DFT results

LaPt9In2 intermetallic (R-3m, no. 166) was studied in r²SCAN, where its ρλ figure of merit along the worst transport axis equals 26.3 ×10⁻¹⁶ Ω m².